Crystal & Space group & Functional & V/N [Å³/atom] \\
\hline
cubic RuPtZnAl & F-43m, #216 & DFT (PBEsol) & 13 \\
Pb2Sn2Te3S & P4/mmm & MS1 & 31 \\